DFT results

We ran HSE06 hybrid DFT on a carbon–sulfur defect pair (C_N–S_N) in c-BN (charge +1, spin 1/2, about Cs symmetry, nucleus: B with 3 N at 1.54 to 1.55 Å and 1 C at 1.70 Å, 1.7 Å from the atom with the most spin) (remark: in a test radical the isotropic part was over 25% off the all-electron value) and found that its isotropic ¹¹B hyperfine coupling constant is 23.7 MHz and its dipolar hyperfine coupling T of ¹¹B (A∥ = a_iso + 2T) is 14.5 MHz.